Computed values

When the La vacancy (V_La) in A-type lanthanum sesquioxide (charge 0, spin 1/2, about C1 symmetry, nucleus: La with 8 O at 2.32 to 2.91 Å, 2.84 Å from the atom with the most spin) is calculated with DD-PBE0 on HSE06 geometries (remark: a lower, rearranged state exists; the state is in doubt; the isotropic part lacks core polarization), the isotropic hyperfine constant a_iso of ¹³⁹La is -15.8 MHz and the axial component T of the ¹³⁹La A-tensor (A∥ = a_iso + 2T) is -2.63 MHz.